{"formula": "reaction C6H6* → cyclo[CCHCHCHCHCH]* + H* on Si-terminated TiSi(210) (axes b < c < a)", "xc": "rev-vdW-DF2", "C-H distance in the transition state (breaking bond) [Å]": 1.72, "magnitude of the transition state's imaginary frequency (rigid slab) [cm-1]": 846, "net Bader charge on the adsorbate in the transition state [e]": -0.70, "zero-point correction to the forward barrier [eV]": -0.20}
{"formula": "hydroxylated alpha-phase Al2O3 (0001) with 15.3 × 10¹⁴ bridging OH groups per cm²", "case": "O atom (in AlClHO; bonded to H and Al; accepting an H bond from O) of the adsorbed product of the step O-AlCl2* + H2O → O-AlCl(OH)* + HCl (earlier: AlCl3 monomer binds at O-H and loses Cl as HCl), surface concentration Γ = 0.73 nm⁻²", "xc": "HSE06 ΔSCF on r²SCAN+rVV10 geometries", "remark": "its lab check passed, but had no case like this; the product may have lower forms", "core-level O 1s binding energy (from the vacuum level of the adsorbate-free surface, calibrated to one measured line) [eV]": 535.17, "core-level O 1s binding-energy shift (relative to the substrate's own line) [eV]": 1.01}
{"formula": "Si30C10O55H30 supercell representing OSG (SiCOH) with 1 terminal methyl per 3 Si", "case": "reaction Si-CH3 + H2 → Si-H + CH4 of one molecule with one Si-CH3 bond, one representative site, d(Si–C) = 1.83 Å, attacked Si bound to 3 O + 1 C, leaving C to 3 H + 1 Si, ∠Si–C–X = 110°, 111°, 112°", "xc": "r²SCAN on r²SCAN+rVV10 geometries", "remark": "barely checked against measurements; the glass is a bond-switching model; other bonds change too; probably about 0.2 eV too low, to judge by coupled cluster on molecules", "transition-state energy (relative to the free gas and the empty glass) [eV]": 3.01, "activation barrier (from the molecule's lowest state beside the bond) [eV]": 2.94}
{"formula": "the reaction Rh(acac)(CO)2(g) + Al(CH3)3(g) → RhAl(s) + CH3CCC(CH3)O(g) + C2H2(g) + 3 CO(g) + 4 H2(g)", "case": "acac: acetylacetonate", "xc": "RPBE//rev-vdW-DF2", "remark": "this method missed its lab check, putting depositions too far uphill", "electronic reaction energy [eV]": 5.94, "reaction free energy with each gas at 1 bar (200 °C) [eV]": 0.56, "reaction free energy with each gas at 1 bar (300 °C) [eV]": -0.37, "reaction free energy with each gas at 1 bar (400 °C) [eV]": -1.29}
{"formula": "one Cu atom on free-standing graphene with a six-atom hole (one ring) whose 6 rim atoms each carry one F", "xc": "r²SCAN+rVV10", "remark": "not checked against measurements; a trap on the path costs more to leave", "barrier to pass through the sheet from where it lands [eV]": 0.92}
{"formula": "added Pb atom in organosilicate glass (SiCOH), methyl-to-silicon ratio 2:3", "case": "in charge state +1, mean value across supercells", "xc": "DD-PBE0 on r²SCAN geometries", "remark": "not checked against measurements; the glass is a bond-switching model", "barrier to migrate 10 Å from its lowest site [eV]": 0.83}
{"formula": "H/Si(001)-(2×1) with one subsurface P atom under the active site", "case": "reaction H* + H* → H2(g) (recombinative desorption) at the two atoms of one dimer (Si-H and Si-H), in-plane supercell area 2.36 nm²", "xc": "r²SCAN+rVV10", "zero-point correction to the activation barrier [eV]": -0.17, "zero-point correction to the reaction energy (to the separated products) [eV]": -0.16}
{"formula": "SiF3I_ad → SiF3_ad + I_ad on IrSi (011) (Si-terminated, axes b < a < c)", "xc": "harmonic transition-state theory on RPBE//rev-vdW-DF2", "remark": "the reactant is unbound in this method, so this means little", "log10 of the forward rate constant in s⁻¹ (200 °C)": 4.3, "log10 of the forward rate constant in s⁻¹ (300 °C)": 5.7, "log10 of the forward rate constant in s⁻¹ (400 °C)": 6.6}